cubic NbNi4Zn (space group F-43m)
functional: DFT-r2SCAN
atomic volume: 12 Å3/atom